Calculated properties

| Compound | Space group | Method | ΔE_mix vs. R3m Cu₃TeS₃Cl and R3m Ag₃TeS₃Cl [meV per atom] |
|---|---|---|---|
| monoclinic Cu₂AgTeS₃Cl | Cm | PBE | -1.050 |